Relaxed structures from a DFT study of W on C's site at the 30° Shockley partial in C (Fd-3m)

They can include metastable forms and reference structures, such as a clean host or a free molecule. Learned potentials proposed many of the starting structures, and made any amorphous part.

The defect in the dipole's cell (C575W), relaxed in r2SCAN:
576
Lattice="13.4648 -12.3769 0.6472 12.7765 12.3769 -0.4994 0 0 10.0687" pbc="T T T"
C 7.854 5.907 -0.178
C 10.812 3.848 -0.057
C 16.612 4.39 -0.064
C 12.254 5.908 -0.057
C 16.604 5.92 -0.08
C 9.328 6.418 -0.113
C 13.708 6.422 -0.05
C 18.048 6.442 -0.121
C 9.341 7.965 -0.099
C 10.814 8.485 -0.055
C 9.401 1.781 -0.023
C 13.769 1.801 0.019
C 10.847 2.308 -0.016
C 15.202 2.324 0.001
C 15.174 3.864 -0.036
C 12.265 4.366 -0.044
C 13.717 7.962 -0.039
C 15.167 8.473 -0.046
C 10.849 10.034 -0.011
C 15.192 10.012 -0.012
C 12.329 10.549 0.019
C 8.115 -0.292 0.134
C 12.394 -0.261 0.09
C 16.7 -0.242 0.111
C 9.507 0.237 0.078
C 13.823 0.257 0.074
C 18.087 0.291 0.092
C 8.14 -1.851 0.207
C 16.82 -1.792 0.187
C 18.372 -4.367 0.31
C 6.733 -3.936 0.314
C 6.733 -2.452 0.304
C 5.276 -4.422 0.377
C 19.847 -3.84 0.378
C 19.841 -2.255 0.363
C 3.85 -1.857 0.465
C 21.369 -1.761 0.581
C 3.887 -0.28 0.556
C 2.509 0.252 0.617
C 2.631 1.817 0.738
C 25.891 -0.259 0.753
C 24.481 0.274 0.788
C 4.13 2.317 0.801
C 21.529 -0.182 0.874
C 4.16 3.862 0.862
C 21.666 2.423 1.009
C 21.678 3.936 1.022
C 5.642 4.355 0.976
C 7.119 6.439 1.041
C 20.219 1.941 1.138
C 8.606 3.837 1.137
C 18.77 4.448 1.139
C 18.771 5.954 1.125
C 6.026 -0.435 1.2
C 7.182 1.743 1.154
C 8.638 2.292 1.187
C 17.352 2.357 1.233
C 13 3.854 1.228
C 17.337 3.895 1.192
C 10.07 4.359 1.177
C 14.445 4.373 1.221
C 10.062 5.904 1.163
C 14.434 5.91 1.207
C 11.525 6.422 1.194
C 15.88 6.427 1.19
C 11.537 7.968 1.207
C 15.886 7.958 1.195
C 13 8.48 1.227
C 18.871 -0.203 1.341
C 11.655 0.251 1.338
C 15.971 0.268 1.339
C 11.591 1.793 1.27
C 15.93 1.817 1.271
C 13.032 2.313 1.265
C 13.036 10.023 1.266
C 14.494 10.538 1.272
C 11.76 -10.53 1.38
C 13.213 -10.021 1.382
C 13.242 -8.478 1.428
C 14.703 -7.971 1.445
C 13.23 -3.857 1.445
C 13.195 -2.317 1.414
C 10.286 -1.813 1.421
C 14.633 -1.8 1.41
C 10.225 -0.271 1.363
C 14.557 -0.255 1.354
C 7.346 0.203 1.351
C 10.351 -7.944 1.474
C 10.352 -6.416 1.484
C 14.711 -6.428 1.466
C 11.8 -5.906 1.462
C 16.174 -5.919 1.497
C 11.786 -4.371 1.454
C 16.163 -4.372 1.489
C 8.884 -3.876 1.499
C 17.625 -3.851 1.529
C 8.859 -2.341 1.466
C 17.59 -2.302 1.487
C 19.048 -1.749 1.519
C 20.207 0.453 1.454
C 19.115 -6.456 1.618
C 7.45 -5.922 1.569
C 7.447 -4.407 1.56
C 6.007 -1.906 1.55
C 20.592 -4.37 1.68
C 4.554 -3.911 1.659
C 4.571 -2.389 1.671
C 22.077 -3.874 1.784
C 22.112 -2.321 1.835
C 4.739 0.214 1.791
C 23.616 -1.817 1.902
C 1.792 -0.27 1.856
C 0.379 0.26 1.888
C 23.752 -0.25 2.021
C 22.366 0.283 2.093
C 4.865 1.765 2.056
C 22.393 1.87 2.196
C 6.385 2.245 2.302
C 6.383 3.82 2.284
C 20.955 4.443 2.302
C 7.855 5.912 2.335
C 19.501 2.465 2.387
C 19.496 3.955 2.373
C 7.857 4.349 2.353
C 16.605 5.922 2.44
C 9.327 6.422 2.398
C 18.05 6.447 2.401
C 9.34 7.976 2.41
C 9.393 1.779 2.497
C 13.771 1.802 2.54
C 18.091 1.858 2.483
C 10.844 2.305 2.503
C 15.205 2.324 2.522
C 10.811 3.845 2.459
C 15.176 3.865 2.484
C 12.264 4.365 2.474
C 16.614 4.391 2.456
C 12.255 5.907 2.46
C 13.709 6.423 2.467
C 13.72 7.963 2.478
C 10.817 8.484 2.463
C 15.173 8.475 2.471
C 10.859 10.028 2.508
C 15.206 10.016 2.503
C 12.332 10.545 2.539
C 13.921 -10.547 2.624
C 12.399 -0.26 2.61
C 16.722 -0.241 2.611
C 9.467 0.239 2.609
C 13.826 0.258 2.596
C 18.119 0.291 2.561
C 11.055 -10.005 2.667
C 15.39 -10.034 2.65
C 11.072 -8.466 2.708
C 15.425 -8.49 2.703
C 12.523 -7.96 2.698
C 12.528 -6.421 2.715
C 13.981 -5.911 2.719
C 9.615 -4.38 2.745
C 13.968 -4.371 2.713
C 11.054 -3.86 2.713
C 15.421 -3.857 2.726
C 11.023 -2.323 2.682
C 15.384 -2.315 2.691
C 8.117 -1.832 2.73
C 12.457 -1.803 2.661
C 16.83 -1.788 2.701
C 8.023 -0.3 2.662
C 16.899 -7.989 2.753
C 8.179 -6.423 2.802
C 16.909 -6.437 2.773
C 9.626 -5.908 2.756
C 18.38 -5.928 2.839
C 18.378 -4.364 2.824
C 6.713 -3.891 2.837
C 6.699 -2.349 2.826
C 5.272 -4.41 2.899
C 19.855 -3.836 2.888
C 19.859 -2.264 2.87
C 3.886 -1.857 2.98
C 21.403 -1.781 3.085
C 3.994 -0.3 3.06
C 2.56 0.247 3.116
C 20.278 0.437 3.18
C 2.645 1.812 3.248
C 25.887 -0.261 3.272
C 21.602 -0.221 3.286
C 24.475 0.268 3.301
C 4.136 2.309 3.313
C 4.164 3.859 3.375
C 21.684 2.408 3.487
C 21.687 3.928 3.523
C 5.643 4.353 3.49
C 20.261 1.91 3.553
C 18.777 5.942 3.641
C 7.119 6.437 3.555
C 7.16 1.735 3.681
C 8.63 2.285 3.706
C 17.375 2.344 3.745
C 8.602 3.833 3.654
C 13 3.854 3.745
C 17.348 3.884 3.708
C 10.069 4.355 3.691
C 14.445 4.373 3.738
C 18.783 4.423 3.652
C 10.062 5.898 3.674
C 14.434 5.91 3.725
C 11.526 6.419 3.71
C 15.879 6.426 3.708
C 11.539 7.964 3.723
C 15.884 7.956 3.715
C 13.002 8.478 3.743
C 18.976 -0.203 3.783
C 11.658 0.251 3.848
C 11.592 1.794 3.786
C 15.946 1.813 3.787
C 13.033 2.314 3.782
C 13.04 10.02 3.781
C 14.499 10.538 3.785
C 11.759 -10.536 3.894
C 13.213 -10.023 3.898
C 13.242 -8.479 3.944
C 13.197 -2.316 3.931
C 10.287 -1.813 3.933
C 14.639 -1.799 3.926
C 10.232 -0.27 3.872
C 14.573 -0.256 3.871
C 7.27 0.201 3.936
C 16.003 0.267 3.852
C 14.703 -7.971 3.962
C 10.354 -7.947 3.987
C 10.354 -6.418 3.999
C 14.712 -6.427 3.982
C 11.801 -5.907 3.979
C 16.176 -5.918 4.013
C 11.787 -4.371 3.971
C 16.167 -4.369 4.004
C 8.884 -3.877 4.01
C 13.232 -3.857 3.962
C 17.633 -3.848 4.042
C 8.861 -2.342 3.978
C 17.606 -2.295 3.998
C 19.081 -1.745 4.02
C 19.116 -6.458 4.132
C 7.452 -5.925 4.076
C 7.447 -4.409 4.067
C 20.593 -4.373 4.193
C 4.549 -3.914 4.183
C 4.56 -2.396 4.209
C 5.982 -1.903 4.162
C 22.079 -3.883 4.297
C 22.117 -2.332 4.346
C 23.615 -1.821 4.418
C 1.808 -0.271 4.358
C 4.66 0.22 4.375
C 0.397 0.259 4.388
C 5.97 -0.432 4.525
C 23.731 -0.252 4.53
C 22.306 0.292 4.544
C 4.843 1.774 4.585
C 22.374 1.864 4.691
C 6.376 2.256 4.822
C 6.379 3.82 4.802
C 20.961 4.43 4.811
C 7.854 5.904 4.849
C 19.545 2.362 4.892
C 19.522 3.903 4.879
C 7.855 4.347 4.87
C 9.331 6.408 4.907
C 18.051 6.437 4.914
C 9.346 7.945 4.914
C 9.401 1.781 5.012
C 18.128 1.833 4.995
C 10.846 2.308 5.019
C 15.21 2.321 5.034
C 10.812 3.848 4.977
C 15.178 3.862 4.999
C 12.265 4.366 4.991
C 16.618 4.385 4.969
C 12.254 5.907 4.978
C 16.607 5.917 4.955
C 13.708 6.422 4.985
C 13.717 7.962 4.996
C 10.818 8.477 4.978
C 15.167 8.473 4.99
C 10.857 10.024 5.024
C 15.193 10.012 5.023
C 13.928 -10.547 5.135
C 12.396 -0.261 5.125
C 16.777 -0.245 5.114
C 9.506 0.237 5.113
C 13.829 0.257 5.109
C 18.229 0.295 5.068
C 13.774 1.8 5.054
C 12.337 10.544 5.053
C 11.049 -10.013 5.179
C 15.394 -10.035 5.164
C 11.07 -8.47 5.223
C 15.426 -8.492 5.218
C 12.522 -7.962 5.214
C 12.528 -6.422 5.231
C 13.982 -5.912 5.235
C 13.969 -4.37 5.228
C 11.053 -3.86 5.23
C 15.424 -3.856 5.241
C 11.021 -2.322 5.198
C 15.391 -2.312 5.204
C 8.14 -1.851 5.242
C 12.456 -1.803 5.177
C 16.845 -1.788 5.211
C 8.115 -0.292 5.169
C 16.899 -7.992 5.268
C 8.179 -6.426 5.315
C 16.909 -6.44 5.288
C 9.625 -5.91 5.271
C 9.613 -4.38 5.262
C 18.376 -4.368 5.338
C 6.733 -3.937 5.35
C 6.732 -2.452 5.339
C 18.379 -5.932 5.354
C 5.277 -4.424 5.413
C 19.852 -3.844 5.402
C 19.858 -2.261 5.382
C 3.85 -1.857 5.501
C 21.399 -1.798 5.587
C 3.887 -0.28 5.591
C 2.509 0.252 5.652
C 25.911 -0.263 5.771
C 21.594 -0.213 5.761
C 24.516 0.266 5.794
C 2.631 1.816 5.772
C 4.129 2.315 5.835
C 4.158 3.859 5.895
C 21.682 2.418 6.01
C 21.684 3.93 6.038
C 5.639 4.35 6.008
C 18.78 5.935 6.149
C 7.113 6.424 6.07
C 6.025 -0.435 6.236
C 7.181 1.743 6.189
C 20.264 1.898 6.157
C 8.637 2.292 6.221
C 8.605 3.837 6.171
C 17.35 3.879 6.217
C 10.069 4.359 6.211
C 18.786 4.414 6.157
C 10.062 5.902 6.195
C 14.435 5.909 6.241
C 11.524 6.421 6.229
C 15.882 6.425 6.223
C 11.536 7.966 6.243
C 15.886 7.957 6.229
C 11.592 1.794 6.304
C 15.949 1.811 6.295
C 13.034 2.313 6.298
C 17.378 2.341 6.253
C 13.001 3.854 6.262
C 14.446 4.371 6.254
C 12.999 8.48 6.263
C 13.036 10.024 6.303
C 14.493 10.539 6.308
C 11.771 -10.533 6.403
C 13.217 -10.021 6.411
C 13.199 -2.316 6.446
C 14.642 -1.799 6.439
C 10.226 -0.271 6.397
C 14.577 -0.256 6.375
C 18.962 -0.212 6.389
C 7.346 0.203 6.386
C 11.656 0.251 6.372
C 16.01 0.266 6.353
C 20.335 0.421 6.352
C 13.244 -8.478 6.46
C 14.703 -7.972 6.478
C 10.354 -7.946 6.503
C 10.354 -6.418 6.515
C 14.711 -6.429 6.498
C 11.801 -5.906 6.495
C 16.173 -5.923 6.53
C 11.787 -4.371 6.487
C 16.163 -4.374 6.52
C 8.884 -3.878 6.533
C 13.233 -3.856 6.478
C 8.859 -2.342 6.501
C 17.597 -2.306 6.514
C 10.286 -1.814 6.455
C 19.06 -1.775 6.546
C 19.109 -6.467 6.65
C 7.453 -5.93 6.599
C 7.448 -4.412 6.594
C 17.623 -3.861 6.558
C 6.007 -1.906 6.585
C 20.581 -4.4 6.705
C 4.554 -3.912 6.693
C 4.571 -2.39 6.706
C 22.087 -3.933 6.786
C 22.106 -2.419 6.828
C 4.738 0.214 6.826
C 23.613 -1.828 6.935
C 1.79 -0.269 6.892
C 0.377 0.262 6.923
C 22.514 0.399 6.907
C 23.797 -0.241 7.025
C 4.864 1.764 7.091
C 22.424 1.892 7.182
C 6.384 2.244 7.337
C 6.382 3.817 7.319
C 20.956 4.429 7.331
C 19.501 2.432 7.425
C 19.501 3.932 7.4
C 7.856 4.347 7.389
C 7.852 5.907 7.371
C 9.327 6.417 7.436
C 18.053 6.438 7.428
C 9.34 7.962 7.445
C 9.392 1.78 7.531
C 18.094 1.849 7.514
C 10.844 2.305 7.537
C 15.21 2.321 7.549
C 10.81 3.847 7.494
C 15.179 3.862 7.514
C 12.264 4.366 7.508
C 16.619 4.385 7.484
C 12.254 5.908 7.495
C 16.608 5.918 7.47
C 13.709 6.423 7.502
C 13.718 7.964 7.513
C 10.812 8.484 7.5
C 15.172 8.476 7.506
C 10.849 10.036 7.544
C 15.205 10.017 7.538
C 12.402 -0.261 7.639
C 16.732 -0.242 7.631
C 9.467 0.239 7.643
C 13.834 0.257 7.622
C 18.135 0.296 7.601
C 13.775 1.8 7.568
C 12.325 10.55 7.576
C 13.918 -10.547 7.658
C 11.068 -9.983 7.695
C 15.387 -10.035 7.685
C 11.079 -8.457 7.74
C 15.422 -8.494 7.738
C 12.526 -7.954 7.731
C 12.53 -6.419 7.748
C 13.969 -4.37 7.746
C 11.055 -3.862 7.746
C 11.024 -2.323 7.715
C 15.386 -2.315 7.722
C 12.459 -1.804 7.692
C 16.833 -1.79 7.729
C 8.024 -0.3 7.697
C 16.893 -7.996 7.787
C 8.18 -6.432 7.833
C 16.901 -6.45 7.807
C 9.626 -5.913 7.789
C 13.982 -5.91 7.753
C 9.615 -4.383 7.779
C 15.421 -3.858 7.759
C 8.117 -1.833 7.763
C 18.363 -5.95 7.873
C 5.274 -4.415 7.929
C 18.352 -4.405 7.857
C 6.714 -3.894 7.87
C 19.8 -3.909 7.92
C 6.699 -2.351 7.859
C 19.792 -2.379 7.901
C 3.885 -1.857 8.015
C 21.303 -2.144 8.05
C 3.991 -0.3 8.096
W 21.227 -0.29 8.14
C 2.555 0.247 8.153
C 25.878 -0.256 8.314
C 24.464 0.282 8.343
C 2.641 1.811 8.284
C 4.133 2.307 8.349
C 4.161 3.856 8.411
C 5.641 4.349 8.527
C 21.663 2.404 8.558
C 21.677 3.925 8.562
C 7.114 6.428 8.597
C 7.16 1.736 8.716
C 20.172 1.994 8.699
C 8.63 2.286 8.741
C 8.602 3.835 8.69
C 17.342 3.886 8.74
C 10.068 4.357 8.729
C 18.777 4.427 8.686
C 10.06 5.903 8.715
C 18.775 5.942 8.67
C 11.524 6.421 8.746
C 15.88 6.425 8.74
C 15.884 7.955 8.747
C 11.593 1.794 8.819
C 15.938 1.814 8.818
C 13.034 2.313 8.813
C 17.362 2.349 8.78
C 13.001 3.854 8.778
C 14.445 4.372 8.77
C 14.434 5.909 8.757
C 11.536 7.967 8.759
C 12.999 8.48 8.779
C 13.036 10.025 8.816
C 14.495 10.539 8.821
C 11.75 -10.525 8.933
C 13.208 -10.019 8.935
C 10.233 -0.27 8.904
C 14.566 -0.255 8.898
C 18.794 -0.186 8.939
C 11.659 0.251 8.88
C 15.989 0.268 8.882
C 19.964 0.6 8.939
C 13.24 -8.476 8.98
C 14.701 -7.971 8.997
C 10.351 -7.948 9.023
C 10.352 -6.419 9.034
C 14.71 -6.428 9.017
C 11.8 -5.907 9.013
C 16.171 -5.923 9.049
C 11.786 -4.371 9.005
C 16.159 -4.375 9.041
C 8.885 -3.878 9.044
C 13.231 -3.857 8.996
C 8.861 -2.342 9.012
C 13.196 -2.317 8.964
C 17.586 -2.306 9.041
C 10.288 -1.814 8.966
C 14.637 -1.8 8.958
C 7.27 0.201 8.97
C 7.452 -5.928 9.108
C 7.448 -4.411 9.1
C 17.619 -3.861 9.081
C 19.049 -1.768 9.082
C 19.11 -6.466 9.17
C 20.578 -4.394 9.239
C 4.55 -3.915 9.215
C 4.561 -2.397 9.242
C 5.982 -1.903 9.195
C 22.075 -3.903 9.352
C 22.092 -2.351 9.395
C 1.799 -0.27 9.397
C 4.66 0.22 9.409
C 0.383 0.262 9.431
C 23.591 -1.805 9.452
C 5.971 -0.432 9.558
C 23.704 -0.223 9.593
C 4.843 1.774 9.62
C 22.323 0.409 9.739
C 22.377 1.909 9.786
C 6.379 3.821 9.838
C 6.377 2.256 9.857
C 19.491 3.954 9.946
C 7.856 4.348 9.908
C 20.951 4.437 9.858
C 19.485 2.455 9.985
C 18.073 1.858 10.054
C 13.921 -10.546 10.173
C 11.048 -9.987 10.229
C 15.391 -10.035 10.2
C 11.02 -2.322 10.232
C 15.379 -2.317 10.243
C 12.455 -1.804 10.211
C 11.072 -8.459 10.262
C 15.425 -8.492 10.253
C 12.522 -7.956 10.251
C 16.898 -7.992 10.304
C 12.528 -6.42 10.267
C 16.907 -6.44 10.325
C 9.624 -5.909 10.307
C 13.98 -5.911 10.271
C 9.613 -4.379 10.296
C 13.966 -4.371 10.264
C 11.053 -3.86 10.264
C 15.417 -3.859 10.278
C 8.177 -6.422 10.353
C 18.377 -5.932 10.392
